Task: estimate the PET-OMat-S (machine-learned potential) result for Al2GaB2Sb5 (R3m).
Answer: enthalpy of formation 0.23 eV per atom

Q: What does MACE-MPA-0 (machine-learned potential) give for SrAu4As2 (R-3m)?
A: The enthalpy of formation is -0.30 eV per atom.